*Al(C₂H₅)₂Br → *Al(C₂H₅)Br + *C₂H₅ on the Al-terminated (110) facet of Al₃Ti by harmonic transition-state theory on r2SCAN+rVV10//rev-vdW-DF2 (remark: the same calculation in rev-vdW-DF2 missed its lab check on barriers; no saddle, as the path falls straight to the products; a reactant or product has no intact minimum) → lg(k_rev/s⁻¹) at 300 °C, site-normalised, unit coverages 11.3
the reaction cyclo[C(CCH)CCHCHCHCH]* → cyclo[C(C)CCHCHCHCH]* + CH* on Mo(110) precovered with 10.7 O per nm², 1.12 nm² cell by harmonic transition-state theory on rev-vdW-DF2 (remark: this method missed its lab check on clean surfaces' barriers; the layer has a lower arrangement that the search missed; the barrier may be too high, as the path starts above the reactants' lowest state; the layer rearranges into a higher form than its reference, and a lower one may exist) → lg(k_rev/s⁻¹) at 300 °C, site-normalised, unit coverages -0.9
the reaction SiBrI2* → SiI2* + Br* on Si-terminated C49-TiSi2(021) (axes a < c < b) by harmonic transition-state theory on rev-vdW-DF2 (remark: this method missed its lab check on barriers; an adsorbate has partly split; the barrier may be far too high, as the path may not begin at the reactant's lowest pose; an earlier saddle may be higher) → lg(k_rev/s⁻¹) at 300 °C, site-normalised, unit coverages 2.9
Mo(NH)Cl₄(a) + H(a) → Mo(NH)Cl₃(a) + HCl(a) step on a β-Mo₂N(001) slab with both Mo and N in the terminating layer by harmonic transition-state theory on optB88-vdW//rev-vdW-DF2 (remark: the same calculation in rev-vdW-DF2 missed its lab check on barriers; the program warned about an electronic state; close to its periodic image, so may depend on the cell's size; only an estimate, as no saddle converged) → lg(k_rev/s⁻¹) at 300 °C, site-normalised, unit coverages -2.6
surface reaction Al(CH₃CH(CH₂)CH₃)3(ads) + ScI₃(ads) → Al(CH₃CH(CH₂)CH₃)3I(ads) + ScI₂(ads) on Al/Sc-terminated Al₃Sc(111) by harmonic transition-state theory on rev-vdW-DF2 (remark: this method missed its lab check on barriers; an adsorbate has partly split; no saddle, and the path may rise further) → lg(k_rev/s⁻¹) at 300 °C, site-normalised, unit coverages 13.1
H₂O(ad) + O(ad) → 2 OH(ad) on CoSi₂(111) (Si termination) by harmonic transition-state theory on optB88-vdW//rev-vdW-DF2 (remark: the same calculation in rev-vdW-DF2 missed its lab check on barriers; a lower minimum than the products' lies just after the saddle; no saddle, as the path falls straight to the products) → lg(k_rev/s⁻¹) at 300 °C, site-normalised, unit coverages 3.8
OOH(a) → OH(a) + O(a) on the Ir(111) facet by harmonic transition-state theory on rev-vdW-DF2 (remark: this method missed its lab check on barriers; no saddle was found on the path) → lg(k_rev/s⁻¹) at 300 °C, site-normalised, unit coverages -8.1
reaction Ir(EtCp)(cod)* → Ir(cod)* + (EtCp)* on Al/Ir-terminated IrAl(110), cod: 1,5-cyclooctadiene by harmonic transition-state theory on RPBE//rev-vdW-DF2 (remark: the saddle is mainly another motion than the bond's breaking) → lg(k_rev/s⁻¹) at 300 °C, site-normalised, unit coverages -11.8, log10 of the reactive sticking probability at 300 °C -22.4